TASK gives an O vacancy with added N near the interface of amorphous HfO2 on amorphous InGa3Zn2O8 (0.1 Å into the amorphous HfO2 from interface 2) (remark: one site in one model; includes a wider rearrangement of the stack; its depth differs with its charge; the same calculation in HSE06 missed its lab check) a transition level above valence band of amorphous InGa3Zn2O8 (+4/+1) of 1.17 eV.
DFT-r2SCAN gives oxygen vacancy near the a-Al2O3/a-InGa3Zn2O8 interface (d = 3.1 Å from interface 2 into a-Al2O3, local coordination 3 × Al) (remark: one site in one model; one charge is only metastable; the same calculation in HSE06 missed its lab check) a transition level above valence band of amorphous InGa3Zn2O8 (+1/0) of 2.74 eV.